First-principles data

When Ti2AuNi3Al2 [P-4m2] is calculated with HSE, the heat of formation is -0.6 eV atom⁻¹. We ran PET-MAD-S 1.6 (machine-learned potential) on SnGe5C2 [R3m] and found that its Hill-averaged shear modulus G_H is 44.02 GPa, its Young's modulus (Voigt–Reuss–Hill average) is 111.5 GPa, its elastic constant C11 is 144.4 GPa, its elastic constant C12 is 41.45 GPa, its elastic constant C13 is 40.56 GPa and its elastic constant C33 is 188.8 GPa. We ran rev-vdW-DF2 on PtRuNi2Si2 [P4mm] and found that its density of states within about 0.4 eV of the Fermi energy is 0.758 states/eV per atom. We ran PET-OMat-S (machine-learned potential) on MgY2SnN4 [I-42m] and found that its Hill-averaged shear modulus G_H is 37.34 GPa, its Young's modulus (Voigt–Reuss–Hill average) is 100.1 GPa, its elastic constant C11 is 142.4 GPa, its elastic constant C12 is 86.08 GPa, its elastic constant C13 is 89.73 GPa and its elastic constant C33 is 124.0 GPa. We ran optB86b-vdW on Y6Zn3Al2Ga [Immm] and found that its calculated E_g is 0.0 eV. We ran GGA-PBEsol on TaO [P4/nmm] and found that its lowest zone-centre optic mode frequency (negative when imaginary) is -181.4 cm-1. We ran GGA-PBEsol on Y4Ga2N [I4/mmm] (remark: doubtful) and found that its ρ_ph(300 K) in the ab plane is 176.4 uOhm cm, its phonon-limited resistivity along the c axis at 300 K is 73.08 uOhm cm, its total EPC strength λ is 0.439 and its mean free path of electrons at 300 K is 3.271 nm. We ran HLE16 on Cs2KInCl4 [P2/m] (remark: doubtful) and found that its orientationally averaged effective hole mass (harmonic average) is 2.548 m₀.